First-principles data

r2SCAN meta-GGA gives α-silver orthovanadate a mean sound velocity (Debye average) of 1.61 km s⁻¹, a max. P-wave velocity VP over all directions of 4.68 km s⁻¹, a minimum sound velocity over all directions of 1.02 km s⁻¹, a polycrystalline acoustic impedance of 23.6 MRayl and a Cahill's glass limit of the phonon thermal conductivity at 300 K of 0.59 W m⁻¹ K⁻¹. r²SCAN+D3 predicts that Sb4S3 (Pnma) has a mean sound velocity (Debye average) of 1.34 km s⁻¹, a max. P-wave velocity VP over all directions of 2.35 km s⁻¹, a minimum sound velocity over all directions of 0.91 km s⁻¹, a polycrystalline acoustic impedance of 9.5 MRayl and a Cahill's glass limit of the phonon thermal conductivity at 300 K of 0.26 W m⁻¹ K⁻¹. r²SCAN+rVV10 predicts that Sc2GeTe4 (C2/m) has a mean sound velocity (Debye average) of 2.38 km s⁻¹, a max. P-wave velocity VP over all directions of 3.88 km s⁻¹, a minimum sound velocity over all directions of 1.93 km s⁻¹, a polycrystalline acoustic impedance of 20.3 MRayl and a Cahill's glass limit of the phonon thermal conductivity at 300 K of 0.45 W m⁻¹ K⁻¹. r2SCAN meta-GGA predicts that BaPdS2 (Cmcm) has a mean sound velocity (Debye average) of 2.15 km s⁻¹, a max. P-wave velocity VP over all directions of 4.25 km s⁻¹, a minimum sound velocity over all directions of 1.22 km s⁻¹, a polycrystalline acoustic impedance of 18.6 MRayl and a Cahill's glass limit of the phonon thermal conductivity at 300 K of 0.47 W m⁻¹ K⁻¹. r2SCAN meta-GGA gives ZnBeO2 (Pna2_1) a mean sound velocity (Debye average) of 4.71 km s⁻¹, a max. P-wave velocity VP over all directions of 8.38 km s⁻¹, a minimum sound velocity over all directions of 3.90 km s⁻¹, a polycrystalline acoustic impedance of 38.4 MRayl and a Cahill's glass limit of the phonon thermal conductivity at 300 K of 1.54 W m⁻¹ K⁻¹. r2SCAN meta-GGA predicts that antifluorite magnesium germanide (Fm-3m) has a mean sound velocity (Debye average) of 4.38 km s⁻¹, a max. P-wave velocity VP over all directions of 6.31 km s⁻¹, a minimum sound velocity over all directions of 3.94 km s⁻¹, a polycrystalline acoustic impedance of 19.5 MRayl and a Cahill's glass limit of the phonon thermal conductivity at 300 K of 0.90 W m⁻¹ K⁻¹. r2SCAN meta-GGA gives KYBeF6 (P2_1/m) a mean sound velocity (Debye average) of 3.03 km s⁻¹, a max. P-wave velocity VP over all directions of 5.97 km s⁻¹, a minimum sound velocity over all directions of 2.20 km s⁻¹, a polycrystalline acoustic impedance of 17.7 MRayl and a Cahill's glass limit of the phonon thermal conductivity at 300 K of 0.94 W m⁻¹ K⁻¹. r²SCAN+U gives Sr2CuTeO6 (I4/m) a mean sound velocity (Debye average) of 3.33 km s⁻¹, a max. P-wave velocity VP over all directions of 6.54 km s⁻¹, a minimum sound velocity over all directions of 2.70 km s⁻¹, a polycrystalline acoustic impedance of 35.6 MRayl and a Cahill's glass limit of the phonon thermal conductivity at 300 K of 1.05 W m⁻¹ K⁻¹. r²SCAN+U gives tetragonal PbVO3 a mean sound velocity (Debye average) of 2.60 km s⁻¹, a max. P-wave velocity VP over all directions of 5.54 km s⁻¹, a minimum sound velocity over all directions of 1.63 km s⁻¹, a polycrystalline acoustic impedance of 30.4 MRayl and a Cahill's glass limit of the phonon thermal conductivity at 300 K of 0.81 W m⁻¹ K⁻¹. r²SCAN+U predicts that Cu3VO6 (Cmc21) has a mean sound velocity (Debye average) of 2.85 km s⁻¹, a max. P-wave velocity VP over all directions of 6.66 km s⁻¹, a minimum sound velocity over all directions of 2.10 km s⁻¹, a polycrystalline acoustic impedance of 21.4 MRayl and a Cahill's glass limit of the phonon thermal conductivity at 300 K of 0.94 W m⁻¹ K⁻¹. r²SCAN+D4 predicts that MoTeSe (P-3m1) has a mean sound velocity (Debye average) of 2.06 km s⁻¹, a max. P-wave velocity VP over all directions of 4.59 km s⁻¹, a minimum sound velocity over all directions of 1.41 km s⁻¹, a polycrystalline acoustic impedance of 24.2 MRayl and a Cahill's glass limit of the phonon thermal conductivity at 300 K of 0.49 W m⁻¹ K⁻¹. r²SCAN+rVV10 gives ordered AlSb0.5P0.5 (I-42d) a mean sound velocity (Debye average) of 3.75 km s⁻¹, a max. P-wave velocity VP over all directions of 6.37 km s⁻¹, a minimum sound velocity over all directions of 2.80 km s⁻¹, a polycrystalline acoustic impedance of 21.1 MRayl and a Cahill's glass limit of the phonon thermal conductivity at 300 K of 0.76 W m⁻¹ K⁻¹. r²SCAN+rVV10 gives ordered GaSb0.25As0.75 (P-43m) a mean sound velocity (Debye average) of 3.12 km s⁻¹, a max. P-wave velocity VP over all directions of 5.12 km s⁻¹, a minimum sound velocity over all directions of 2.37 km s⁻¹, a polycrystalline acoustic impedance of 26.2 MRayl and a Cahill's glass limit of the phonon thermal conductivity at 300 K of 0.65 W m⁻¹ K⁻¹. r²SCAN+rVV10 gives ZnBeTe2 (I-42d) a mean sound velocity (Debye average) of 2.71 km s⁻¹, a max. P-wave velocity VP over all directions of 4.55 km s⁻¹, a minimum sound velocity over all directions of 2.02 km s⁻¹, a polycrystalline acoustic impedance of 23.4 MRayl and a Cahill's glass limit of the phonon thermal conductivity at 300 K of 0.57 W m⁻¹ K⁻¹. r2SCAN meta-GGA predicts that In2TiO5 (indium titanate) (Pnma) has a mean sound velocity (Debye average) of 4.04 km s⁻¹, a max. P-wave velocity VP over all directions of 7.41 km s⁻¹, a minimum sound velocity over all directions of 3.51 km s⁻¹, a polycrystalline acoustic impedance of 42.7 MRayl and a Cahill's glass limit of the phonon thermal conductivity at 300 K of 1.22 W m⁻¹ K⁻¹. r2SCAN meta-GGA predicts that Cu2MgGeTe4 (I-42m) has a mean sound velocity (Debye average) of 2.23 km s⁻¹, a max. P-wave velocity VP over all directions of 4.09 km s⁻¹, a minimum sound velocity over all directions of 1.59 km s⁻¹, a polycrystalline acoustic impedance of 20.6 MRayl and a Cahill's glass limit of the phonon thermal conductivity at 300 K of 0.45 W m⁻¹ K⁻¹. r2SCAN meta-GGA predicts that Mg2GaAsN4 (Pmn21) has a mean sound velocity (Debye average) of 4.82 km s⁻¹, a max. P-wave velocity VP over all directions of 8.37 km s⁻¹, a minimum sound velocity over all directions of 3.62 km s⁻¹, a polycrystalline acoustic impedance of 34.2 MRayl and a Cahill's glass limit of the phonon thermal conductivity at 300 K of 1.36 W m⁻¹ K⁻¹. r²SCAN+rVV10 predicts that ordered Mg0.5Hg0.5Te (I-42d) has a mean sound velocity (Debye average) of 1.66 km s⁻¹, a max. P-wave velocity VP over all directions of 3.34 km s⁻¹, a minimum sound velocity over all directions of 1.12 km s⁻¹, a polycrystalline acoustic impedance of 18.4 MRayl and a Cahill's glass limit of the phonon thermal conductivity at 300 K of 0.32 W m⁻¹ K⁻¹. r²SCAN+U+rVV10 gives Ti8O13 (P-1) a mean sound velocity (Debye average) of 4.55 km s⁻¹, a max. P-wave velocity VP over all directions of 8.75 km s⁻¹, a minimum sound velocity over all directions of 3.47 km s⁻¹, a polycrystalline acoustic impedance of 34.6 MRayl and a Cahill's glass limit of the phonon thermal conductivity at 300 K of 1.38 W m⁻¹ K⁻¹. r2SCAN meta-GGA predicts that TmCuO2 (R-3m) has a mean sound velocity (Debye average) of 2.51 km s⁻¹, a max. P-wave velocity VP over all directions of 6.50 km s⁻¹, a minimum sound velocity over all directions of 1.45 km s⁻¹, a polycrystalline acoustic impedance of 38.1 MRayl and a Cahill's glass limit of the phonon thermal conductivity at 300 K of 0.82 W m⁻¹ K⁻¹. r²SCAN+U predicts that LiNiVO4 (Imma) has a mean sound velocity (Debye average) of 4.50 km s⁻¹, a max. P-wave velocity VP over all directions of 7.91 km s⁻¹, a minimum sound velocity over all directions of 3.60 km s⁻¹, a polycrystalline acoustic impedance of 32.0 MRayl and a Cahill's glass limit of the phonon thermal conductivity at 300 K of 1.44 W m⁻¹ K⁻¹. r2SCAN meta-GGA gives ordered Sc0.25Al0.75N (Amm2) a mean sound velocity (Debye average) of 5.67 km s⁻¹, a max. P-wave velocity VP over all directions of 10.58 km s⁻¹, a minimum sound velocity over all directions of 3.87 km s⁻¹, a polycrystalline acoustic impedance of 31.8 MRayl and a Cahill's glass limit of the phonon thermal conductivity at 300 K of 1.50 W m⁻¹ K⁻¹. rev-vdW-DF2 gives LiBeAs (P4/nmm) a mean sound velocity (Debye average) of 3.45 km s⁻¹, a max. P-wave velocity VP over all directions of 6.60 km s⁻¹, a minimum sound velocity over all directions of 1.91 km s⁻¹, a polycrystalline acoustic impedance of 19.0 MRayl and a Cahill's glass limit of the phonon thermal conductivity at 300 K of 0.98 W m⁻¹ K⁻¹. r²SCAN+rVV10 gives chalcopyrite AGSe a mean sound velocity (Debye average) of 1.81 km s⁻¹, a max. P-wave velocity VP over all directions of 4.03 km s⁻¹, a minimum sound velocity over all directions of 1.34 km s⁻¹, a polycrystalline acoustic impedance of 21.3 MRayl and a Cahill's glass limit of the phonon thermal conductivity at 300 K of 0.44 W m⁻¹ K⁻¹. r2SCAN meta-GGA gives BaBS3 (P2_1/c) a mean sound velocity (Debye average) of 1.71 km s⁻¹, a max. P-wave velocity VP over all directions of 5.17 km s⁻¹, a minimum sound velocity over all directions of 1.00 km s⁻¹, a polycrystalline acoustic impedance of 10.0 MRayl and a Cahill's glass limit of the phonon thermal conductivity at 300 K of 0.40 W m⁻¹ K⁻¹. r2SCAN meta-GGA predicts that Bi6CoO12 (P-1) has a mean sound velocity (Debye average) of 2.17 km s⁻¹, a max. P-wave velocity VP over all directions of 4.08 km s⁻¹, a minimum sound velocity over all directions of 1.55 km s⁻¹, a polycrystalline acoustic impedance of 32.0 MRayl and a Cahill's glass limit of the phonon thermal conductivity at 300 K of 0.66 W m⁻¹ K⁻¹. r²SCAN+U gives double perovskite Ba2NiMoO6 a mean sound velocity (Debye average) of 3.77 km s⁻¹, a max. P-wave velocity VP over all directions of 6.33 km s⁻¹, a minimum sound velocity over all directions of 2.97 km s⁻¹, a polycrystalline acoustic impedance of 40.4 MRayl and a Cahill's glass limit of the phonon thermal conductivity at 300 K of 1.10 W m⁻¹ K⁻¹. r²SCAN+rVV10 gives ZnBe2Te3 (Cc) a mean sound velocity (Debye average) of 2.85 km s⁻¹, a max. P-wave velocity VP over all directions of 4.72 km s⁻¹, a minimum sound velocity over all directions of 2.16 km s⁻¹, a polycrystalline acoustic impedance of 23.7 MRayl and a Cahill's glass limit of the phonon thermal conductivity at 300 K of 0.60 W m⁻¹ K⁻¹. r2SCAN meta-GGA predicts that Ca2ScSbO6 (P21/c) has a mean sound velocity (Debye average) of 5.00 km s⁻¹, a max. P-wave velocity VP over all directions of 8.05 km s⁻¹, a minimum sound velocity over all directions of 4.21 km s⁻¹, a polycrystalline acoustic impedance of 36.8 MRayl and a Cahill's glass limit of the phonon thermal conductivity at 300 K of 1.36 W m⁻¹ K⁻¹. r²SCAN+rVV10 gives ZnInGaSe4 (I-4) a mean sound velocity (Debye average) of 2.31 km s⁻¹, a max. P-wave velocity VP over all directions of 4.14 km s⁻¹, a minimum sound velocity over all directions of 1.50 km s⁻¹, a polycrystalline acoustic impedance of 20.0 MRayl and a Cahill's glass limit of the phonon thermal conductivity at 300 K of 0.49 W m⁻¹ K⁻¹. r2SCAN meta-GGA gives ordered Mg0.75Zn0.25O (Pm-3m) a mean sound velocity (Debye average) of 5.69 km s⁻¹, a max. P-wave velocity VP over all directions of 8.97 km s⁻¹, a minimum sound velocity over all directions of 4.57 km s⁻¹, a polycrystalline acoustic impedance of 38.4 MRayl and a Cahill's glass limit of the phonon thermal conductivity at 300 K of 1.63 W m⁻¹ K⁻¹. r2SCAN meta-GGA gives β-aluminium titanate (Cmcm) a mean sound velocity (Debye average) of 5.89 km s⁻¹, a max. P-wave velocity VP over all directions of 10.37 km s⁻¹, a minimum sound velocity over all directions of 4.56 km s⁻¹, a polycrystalline acoustic impedance of 35.7 MRayl and a Cahill's glass limit of the phonon thermal conductivity at 300 K of 1.59 W m⁻¹ K⁻¹.